First-principles data

cubic magnesium cobaltite (Fd-3m); DFT (PBEsol); density: 5.170 g/cm3; average distance from each atom to its closest neighbor: 1.918 angstrom; cell length a: 8.091 angstrom; average of the 6 shortest interatomic distances from the Co site: 1.911 angstrom; vs lab value: a = 8.11 Å (spinel)
MoFeB2 (Pmc21), -1% biaxial strain in the (100) plane; DFT (PBEsol); DOS near EF (about ±0.2 eV): 0.614 states/eV per atom; spin polarization ratio near the Fermi energy: -38.37 %; highest spin magnetic moment among all atomic sites: 1.389 μB; strain energy: 3.470 meV atom⁻¹; direction-averaged in-plane stress σip (positive for tension): -5.957 GPa
trigonal Cd6SeS2Te3 (P31m); DFT (r2SCAN); V/N: 30.7 A^3/atom
AlBiO4 (P3121); DFT (PBEsol); density: 5.416 g/cm3; average distance from each atom to its closest neighbor: 1.808 angstrom; cell length a: 5.129 angstrom; c-axis length: 12.11 angstrom; shortest interatomic distance involving Bi: 1.997 angstrom
trigonal silicon diselenide (P-3m1); DFT (LDA); ΔE relative to Ibam: -0.340 meV atom⁻¹
tetragonal Cu2InAlTe4 (I-4); SevenNet-l3i5+D3(BJ) (machine-learned potential) (remark: without LO-TO splitting); ω_max(Γ): 303 cm^-1
cubic Ba2BiTaSe6 (Fm-3m); HSE06@PBE; calculated Eg (direct): 1.437 eV
rhombohedral AgBiSe2 (R-3m), +1.2% uniaxial strain along [11-20]; DFT (PBEsol) (remark: without LO-TO splitting); ω_max(Γ): 155 cm^-1
Ge2As2Te5 (P-3m1), at 1.5 GPa; hybrid DFT (HSE06); calculated Eg (direct): 0.412 eV
monoclinic SrNb2C2 (P2/m); PET-OMat-S (machine-learned potential) (remark: without LO-TO splitting); ω_max(Γ): 793 cm^-1
hexagonal Na3LiS4 (P-6m2); DFT (PBE); V/N: 21.4 A^3/atom
tetragonal CsSrBrCl2 (P4/mmm); PET-MAD-S 1.6 (machine-learned potential); V/N: 38.4 A^3/atom